Simulation summary

| Formula | Space group | Case | Theory | Magnetic moment [μB/atom] |
|---|---|---|---|---|
| CrRu | Pm-3m | - | r2SCAN | 1.07 |
| Fe4GaZn | P-1 | - | r2SCAN | 1.62 |
| TiMoPtNi | #47 | on the lattice of VMoPtNi | PBEsol | 0.00 |
| NaMnSb | P4/nmm | -1.5% uniaxial strain along [100] | HLE17 | 0.00 |
| PdNi | #166 | - | r2SCAN | 0.59 |
| LiFeBr4 | #82 | on the lattice of LiFeCl4 | r2SCAN | 0.83 |
| CrTiSi3C5 | #156 | -1% biaxial strain in the (0001) plane | LDA | 0.20 |
| MnNi | #123 | on the lattice of MnCu | optB88-vdW | 0.00 |
| Pd3NiZn2 | #123 | - | r2SCAN | 0.15 |
| VWCo2Sb2 | P-4m2 | - | HSE06 | 0.50 |
| MnFe2Co | R-3m | - | HSE06 | 3.01 |
| FeAu5 | #65 | - | WC | 0.53 |